DFT results

Within AM05, In3PSb2 (Imm2) is found to have a compression modulus of 47 GPa.
TaB3 (C2/m) was studied in DFT (PBEsol), where its compression modulus equals 252 GPa.
Rh5Co (P4/mmm) was studied in DFT (PBEsol), where its compression modulus equals 278 GPa.
Within PET-OMat-S (machine-learned potential), Al3N2P (P31m) is found to have a compression modulus of 135 GPa.
Within PET-OMat-S (machine-learned potential), NbAgAu3 (Cm) is found to have a compression modulus of 136 GPa.
Within DFT (PBEsol), Ba2AgAsO6 (I4/m) is found to have a compression modulus of 113 GPa.
Within SevenNet-0 (machine-learned potential), BiScAs2O8 (Pnc2) is found to have a compression modulus of 124 GPa.
AlNi2Mo (P63/mmc) was studied in SevenNet-0 (machine-learned potential), where its compression modulus equals 166 GPa.